Li$_4$CoN$_2$ (Pmm2) | DFT-r2SCAN | average volume per atom: 12 A^3/atom
KCu$_2$P (R$\bar{3}$m) | DFT-r2SCAN | average volume per atom: 25 A^3/atom